First-principles data

titanium(III) nitride (TiN), V_Ti–Ag_Ti, at the lowest point of the migration energy curve by PBEsol (remark: a rival form or path lies close; not checked against measurements) → relaxation volume 3.5 Å³
4H-carborundum [No. 186], point defect Ptᵢ, at the lowest point of the migration energy curve by HSE06 (remark: a rival form or path lies close; not checked against measurements) → relaxation volume (charge +2, Fermi level at the valence band top) 22.9 Å³, relaxation volume (charge +2, Fermi level at the conduction band bottom) 23.7 Å³